Calculated properties

monoclinic (P21/c) Hf0.5Zr0.5O2 with Y on 6.25% of the cation sites and compensating vacancies on 1.56% of the O sites, clamped to the polar phase's (001) plane at -1% biaxial strain, in its own lowest orientation, one quasi-random Hf15Zr15Y2O63 cell; r²SCAN+rVV10; mean Born effective charge of Y 3.92 e; mean Born effective charge of Hf 5.14 e; mean Born effective charge of Zr 5.23 e; mean Born effective charge of O -2.59 e
vacancy-compensated Y-doped Pca2₁ Hf0.5Zr0.5O2, Y on 12.5% of cation sites and vacancies on 3.12% of O sites, (111) film, in-plane biaxial strain 0%, a single quasi-random Hf14Zr14Y4O62 configuration; r²SCAN+rVV10; mean Born effective charge of Y 3.95 e; mean Born effective charge of Hf 5.16 e; mean Born effective charge of Zr 5.27 e; mean Born effective charge of O -2.61 e
vacancy-compensated Y-doped Pca2₁ ZrO2, Y on 12.5% of cation sites and vacancies on 3.12% of O sites, (111) film, in-plane biaxial strain 0%, a single quasi-random Zr28Y4O62 configuration; r²SCAN+rVV10 (remark: a more distorted form of the stress-free polar phase is lower); mean Born effective charge of Y 3.99 e; mean Born effective charge of Zr 5.29 e; mean Born effective charge of O -2.65 e
P42/nmc-phase HfO2 with 6.25% Y and 6.25% Sc cation substitution, compensated by vacancies on 3.12% of the O sites, fully relaxed, single Hf28Y2Sc2O62 SQS; r²SCAN+rVV10 (remark: the tetragonal cell is distorted, and is tetragonal only on average); mean Born effective charge of Y 3.95 e; mean Born effective charge of Hf 5.18 e; mean Born effective charge of Sc 3.87 e; mean Born effective charge of O -2.59 e
P42/nmc-phase ZrO2 with 6.25% Y and 3.12% Ge cation substitution, compensated by vacancies on 1.56% of the O sites, fully relaxed, single Zr29Y2GeO63 SQS; r²SCAN+rVV10; mean Born effective charge of Y 4.01 e; mean Born effective charge of Zr 5.40 e; mean Born effective charge of Ge 3.82 e; mean Born effective charge of O -2.67 e
P42/nmc-phase ZrO2 with 6.25% Y and 6.25% Sc cation substitution, compensated by vacancies on 3.12% of the O sites, fully relaxed, single Zr28Y2Sc2O62 SQS; r²SCAN+rVV10; mean Born effective charge of Y 3.98 e; mean Born effective charge of Zr 5.39 e; mean Born effective charge of Sc 3.94 e; mean Born effective charge of O -2.69 e
vacancy-compensated Y-doped Pca2₁ HfO2, Y on 6.25% of cation sites and vacancies on 1.56% of O sites, (111) film, in-plane biaxial strain -3%, a single quasi-random Hf30Y2O63 configuration; r²SCAN+rVV10; mean Born effective charge of Y 3.98 e; mean Born effective charge of Hf 5.17 e; mean Born effective charge of O -2.59 e
tetragonal (P42/nmc) ZrO2 with Y on 6.25% of the cation sites and compensating vacancies on 1.56% of the O sites, clamped to the polar phase's (111) plane at -3% biaxial strain, in its own lowest orientation, one quasi-random Zr30Y2O63 cell; r²SCAN+rVV10 (remark: the tetragonal cell is distorted, and is tetragonal only on average); mean Born effective charge of Y 4.00 e; mean Born effective charge of Zr 5.36 e; mean Born effective charge of O -2.68 e
HfO2 with the monoclinic P21/c structure and dual cation substitution by Y (6.25%) and Ta (6.25%), film constrained in plane to the (001) net of the polar phase, biaxially strained by -2%, own lowest-energy orientation, alloy modeled by one Hf28Y2Ta2O64 SQS; r²SCAN+rVV10; mean Born effective charge of Y 3.97 e; mean Born effective charge of Hf 5.16 e; mean Born effective charge of Ta 6.21 e; mean Born effective charge of O -2.58 e
Y- and Nb-codoped o-ZrO2 (Pca2₁), Y at 3.12% and Nb at 3.12% of the cation sublattice, fully relaxed, single Zr30YNbO64 SQS; r²SCAN+rVV10; mean Born effective charge of Y 4.05 e; mean Born effective charge of Zr 5.38 e; mean Born effective charge of Nb 6.26 e; mean Born effective charge of O -2.68 e
P42/nmc tetragonal HfO2 containing 6.25% yttrium and 6.25% niobium on the metal sites, film constrained in plane to the (001) net of the polar phase, biaxially strained by 0%, own lowest-energy orientation, alloy modeled by one Hf28Y2Nb2O64 SQS; r²SCAN+rVV10 (remark: the tetragonal cell is distorted, and is tetragonal only on average); mean Born effective charge of Y 3.99 e; mean Born effective charge of Hf 5.27 e; mean Born effective charge of Nb 6.03 e; mean Born effective charge of O -2.62 e
P42/nmc tetragonal ZrO2 containing 12.5% yttrium and 6.25% molybdenum on the metal sites, fully relaxed, single Zr26Y4Mo2O64 SQS; r²SCAN+rVV10 (remark: the tetragonal cell is distorted, and is tetragonal only on average); mean Born effective charge of Y 4.02 e; mean Born effective charge of Zr 5.47 e; mean Born effective charge of Mo 5.96 e; mean Born effective charge of O -2.66 e
P21/c monoclinic Hf0.5Zr0.5O2 with cation-site Y (3.12%) and anion-site H (1.56%), fully relaxed, single Zr16Hf15YO63H SQS; r²SCAN+rVV10; mean Born effective charge of Y 3.86 e; mean Born effective charge of Hf 5.16 e; mean Born effective charge of Zr 5.24 e; mean Born effective charge of O -2.61 e; mean Born effective charge of H -0.89 e
vacancy-compensated Y-doped Pca2₁ Hf0.5Zr0.5O2, Y on 18.8% of cation sites and vacancies on 4.69% of O sites, fully relaxed, single Hf13Zr13Y6O61 SQS; r²SCAN+rVV10 (remark: the polar phase is strongly distorted; a more distorted form of the stress-free polar phase is lower); mean Born effective charge of Y 3.94 e; mean Born effective charge of Hf 5.11 e; mean Born effective charge of Zr 5.26 e; mean Born effective charge of O -2.60 e
polar orthorhombic (Pca21) ZrO2 with Y on 6.25% of the cation sites and Nb on 6.25% of the cation sites, (001) film at 0% biaxial strain, one quasi-random Zr28Y2Nb2O64 cell; r²SCAN+rVV10; mean Born effective charge of Y 4.04 e; mean Born effective charge of Zr 5.39 e; mean Born effective charge of Nb 6.26 e; mean Born effective charge of O -2.68 e
P42/nmc tetragonal HfO2 containing 6.25% yttrium and 6.25% tantalum on the metal sites, fully relaxed, single Hf28Y2Ta2O64 SQS; r²SCAN+rVV10 (remark: the tetragonal cell is distorted, and is tetragonal only on average); mean Born effective charge of Y 4.00 e; mean Born effective charge of Hf 5.27 e; mean Born effective charge of Ta 6.18 e; mean Born effective charge of O -2.62 e
polar orthorhombic (Pca21) ZrO2 with Y on 6.25% of the cation sites and Ta on 6.25% of the cation sites, (001) film at +2% biaxial strain, one quasi-random Zr28Y2Ta2O64 cell; r²SCAN+rVV10; mean Born effective charge of Y 4.02 e; mean Born effective charge of Zr 5.37 e; mean Born effective charge of Ta 6.26 e; mean Born effective charge of O -2.67 e
P42/nmc-phase ZrO2 with 3.12% Y and 3.12% Ga cation substitution, compensated by vacancies on 1.56% of the O sites, fully relaxed, single Zr30YGaO63 SQS; r²SCAN+rVV10; mean Born effective charge of Y 4.00 e; mean Born effective charge of Zr 5.40 e; mean Born effective charge of Ga 3.29 e; mean Born effective charge of O -2.69 e
Y- and Nb-codoped o-ZrO2 (Pca2₁), Y at 6.25% and Nb at 6.25% of the cation sublattice, fully relaxed, single Zr28Y2Nb2O64 SQS; r²SCAN+rVV10; mean Born effective charge of Y 4.04 e; mean Born effective charge of Zr 5.39 e; mean Born effective charge of Nb 6.26 e; mean Born effective charge of O -2.68 e
monoclinic (P21/c) HfO2 with Y on 3.12% and Sc on 3.12% of cation sites and compensating vacancies on 1.56% of O sites, fully relaxed, single Hf30YScO63 SQS; r²SCAN+rVV10; mean Born effective charge of Y 3.94 e; mean Born effective charge of Hf 5.11 e; mean Born effective charge of Sc 3.76 e; mean Born effective charge of O -2.55 e
vacancy-compensated Y-doped Pca2₁ HfO2, Y on 12.5% of cation sites and vacancies on 3.12% of O sites, (111) film, in-plane biaxial strain +2%, a single quasi-random Hf28Y4O62 configuration; r²SCAN+rVV10; mean Born effective charge of Y 3.93 e; mean Born effective charge of Hf 5.13 e; mean Born effective charge of O -2.57 e
monoclinic (P21/c) Hf0.5Zr0.5O2 with Y on 12.5% of the cation sites, Ge on 6.25% of the cation sites and compensating vacancies on 3.12% of the O sites, stress-free, one quasi-random Hf13Zr13Y4Ge2O62 cell; r²SCAN+rVV10; mean Born effective charge of Y 3.96 e; mean Born effective charge of Hf 5.08 e; mean Born effective charge of Zr 5.17 e; mean Born effective charge of Ge 4.19 e; mean Born effective charge of O -2.54 e
P21/c monoclinic ZrO2 with cation-site Y (12.5%) and anion-site F (6.25%), fully relaxed, single Zr28Y4O60F4 SQS; r²SCAN+rVV10; mean Born effective charge of Y 3.94 e; mean Born effective charge of Zr 5.22 e; mean Born effective charge of O -2.60 e; mean Born effective charge of F -1.52 e
monoclinic (P21/c) HfO2 with Y on 6.25% and Gd on 6.25% of cation sites and compensating vacancies on 3.12% of O sites, fully relaxed, single Hf28Y2Gd2O62 SQS; r²SCAN+rVV10; mean Born effective charge of Y 3.88 e; mean Born effective charge of Hf 5.07 e; mean Born effective charge of Gd 4.00 e; mean Born effective charge of O -2.54 e
yttrium- and fluorine-doped tetragonal Hf0.5Zr0.5O2 (space group P42/nmc) with Y on 6.25% of the cation sites and F on 3.12% of the anion sites, fully relaxed, single Hf15Zr15Y2O62F2 SQS; r²SCAN+rVV10; mean Born effective charge of Y 3.98 e; mean Born effective charge of Hf 5.26 e; mean Born effective charge of Zr 5.37 e; mean Born effective charge of O -2.65 e; mean Born effective charge of F -1.59 e
polar orthorhombic (Pca21) Hf0.5Zr0.5O2 with Y on 6.25% of the cation sites and compensating vacancies on 1.56% of the O sites, stress-free, one quasi-random Hf15Zr15Y2O63 cell; r²SCAN+rVV10; mean Born effective charge of Y 3.97 e; mean Born effective charge of Hf 5.21 e; mean Born effective charge of Zr 5.29 e; mean Born effective charge of O -2.63 e
Y- and F-doped o-ZrO2 (Pca2₁), Y on 6.25% of cation sites and F on 3.12% of anion sites, fully relaxed, single Zr30Y2O62F2 SQS; r²SCAN+rVV10; mean Born effective charge of Y 3.99 e; mean Born effective charge of Zr 5.34 e; mean Born effective charge of O -2.66 e; mean Born effective charge of F -1.55 e
HfO2 with the monoclinic P21/c structure and dual cation substitution by Y (12.5%) and Nb (12.5%), fully relaxed, single Hf24Y4Nb4O64 SQS; r²SCAN+rVV10; mean Born effective charge of Y 3.93 e; mean Born effective charge of Hf 5.20 e; mean Born effective charge of Nb 6.18 e; mean Born effective charge of O -2.58 e
polar orthorhombic (Pca21) HfO2 with Y on 12.5% of the cation sites, Ce on 6.25% of the cation sites and compensating vacancies on 3.12% of the O sites, stress-free, one quasi-random Hf26Y4Ce2O62 cell; r²SCAN+rVV10 (remark: the polar phase is strongly distorted); mean Born effective charge of Y 3.94 e; mean Born effective charge of Hf 5.19 e; mean Born effective charge of Ce 5.25 e; mean Born effective charge of O -2.60 e
monoclinic P21/c HfO2 with 6.25% Y substitution on the cation sublattice and, on the O sublattice, 1.56% charge-compensating plus 1.56% uncompensated vacancies, fully relaxed, single Hf30Y2O62 SQS; r²SCAN+rVV10; mean Born effective charge of Y 4.03 e; mean Born effective charge of Hf 5.05 e; mean Born effective charge of O -2.57 e
Y–Gd co-doped polar o-phase Hf0.5Zr0.5O2 (Pca2_1) with Y on 6.25% and Gd on 6.25% of cation sites, compensated by vacancies on 3.12% of O sites, fully relaxed, single Hf14Zr14Y2Gd2O62 SQS; r²SCAN+rVV10; mean Born effective charge of Y 3.97 e; mean Born effective charge of Hf 5.16 e; mean Born effective charge of Zr 5.27 e; mean Born effective charge of Gd 3.99 e; mean Born effective charge of O -2.61 e
monoclinic (P21/c) Hf0.5Zr0.5O2 with Y on 3.12% and Gd on 3.12% of cation sites and compensating vacancies on 1.56% of O sites, fully relaxed, single Hf15Zr15YGdO63 SQS; r²SCAN+rVV10; mean Born effective charge of Y 3.93 e; mean Born effective charge of Hf 5.14 e; mean Born effective charge of Zr 5.23 e; mean Born effective charge of Gd 3.93 e; mean Born effective charge of O -2.59 e